AlN [Fm-3m], (110) surface, 15.7 Å film by hybrid DFT (HSE06) => calculated electronic band gap 2.48 eV; vs expt.: bulk AlN (P63mc): band gap = 6.28 eV
monoclinic CoIrGeSi [P21, no. 4], (1 0 0) facet, 14.1 Å thick film by DFT (r2SCAN) => work function 4.64 eV